First-principles data

According to r2SCAN, Sr₂Ag₁₂In₅ (space group R-3m, no. 166) has a nearest neighbours (In–In) of 2.82 Å, a nearest neighbours (Ag–Ag) of 2.83 Å, a nearest neighbours (Ag–In) of 2.84 Å and a nearest neighbours (Sr–Ag) of 3.44 Å.
According to r²SCAN shifted to the HSE06 gap, SrCuAs₂O₇ (space group P2₁/c, no. 14) has an onset of direct absorption at 1 per μm of 4.48 eV, a computed onset above band gap of 0.13 eV, an onset of direct absorption at 10 per μm of 4.63 eV, a direct absorption at 589 nm of 0.00 per μm and an efficiency of an ideal solar cell 0.5 μm thick by direct absorption of 0.0 %.
According to r2SCAN, Ni₅ZnGa₂ (space group I4/mmm, no. 139) has a reflectance (450 nm) of 48 %, a reflectance (550 nm) of 55 %, a reflectance (633 nm) of 59 % and a reflectance (650 nm) of 60 %.
At the r2SCAN level, Sr₃Mg₃In₈ (space group Immm, no. 71) shows a volume of 27 Å³ per atom.
According to r²SCAN+rVV10, ZrMo2O8 (space group P-31c) has a bulk modulus of 35 GPa. As measured, it has a bulk modulus of 17 GPa (α).
According to r²SCAN+rVV10, Tl2Ac2ZrSe6 (space group C2/m) has a quadrupole coupling size (Zr) of 3.65 MHz and a highest NQR line (Zr) of 1.07 MHz.
According to r2SCAN, RbMn₅Se₈ (space group C2/m, no. 12) has a field gradient Vzz (Rb) of 4.61 ×10²¹ V/m², a field gradient's asymmetry (Rb) of 0.49, a quadrupole coupling size (Rb) of 14.9 MHz and a highest NQR line (Rb) of 7.73 MHz.
At the r2SCAN level, Zn₂Al₃ (space group C2/m, no. 12) shows a states at the Fermi level of 0.36 per eV per atom.
At the r²SCAN+rVV10 shifted to the HSE06 gap level, SrSe₄Br₆ (space group P-1, no. 2) shows a refractive index at long wavelengths of 2.58, an electronic permittivity of 6.64, a refractive index at 589 nm of 2.96, a birefringence at long wavelengths of 0.328, a birefringence at 589 nm of 0.452 and an onset of direct absorption at 1 per μm of 2.50 eV.
According to r2SCAN, Sc6GaP2S3 (space group C2/m) has a mean interband ε2 from 800 to 2500 nm of 17.
According to r²SCAN shifted to the HSE06 gap, Sr₆Fe(CN₂)₂N₃ (space group P2₁2₁2, no. 18) has a refractive index at 589 nm (along a) of 2.69, a refractive index at 589 nm (along b) of 2.42 and a refractive index at 589 nm (along c) of 2.36.
At the r2SCAN level, TiCuZnIn (space group Pmmm) shows a bulk modulus of 109 GPa.